Calculated properties

Formula, Case, Theory, Remark, Result
Pca2_1 ZrO₂ (011) slab in vacuum (8 cation layers), "polar c axis, F⁻ adsorption on the positive face and H⁺ adsorption on the negative face, 1 of each per 38 Å² surface cell", r2SCAN on r2SCAN+rVV10 geometries, "not checked against measurements; rough, as the bare film leaves this phase", E(products) − E(reactants) per pair of charges put on the faces when the bare slab takes up HF -1.433 eV
Pca2_1 HfO₂ (001) slab in vacuum (4 cation layers), "polarization along c, 1 OH⁻ adsorbed on the positive surface and 1 H⁺ on the negative surface per 26 Å² cell", LDA on r2SCAN+rVV10 geometries, "not checked against measurements; rough, as the bare film leaves this phase", E(products) − E(reactants) per pair of charges put on the faces when the bare slab takes up H₂O -2.165 eV